First-principles data

According to DD-PBE0 on HSE06 geometries, the Hf_Al–Mg_Al center in aluminium nitride (charge +1, spin 1/2, about Cs symmetry, nucleus: Al with 4 N at 1.87 to 1.91 Å, 1.91 Å from the atom with the most spin) (remark: the isotropic part lacks core polarization) has a ²⁷Al isotropic hyperfine coupling constant of -26.9 MHz and a ²⁷Al anisotropic hyperfine constant b (A∥ = a + 2b) of 1.06 MHz.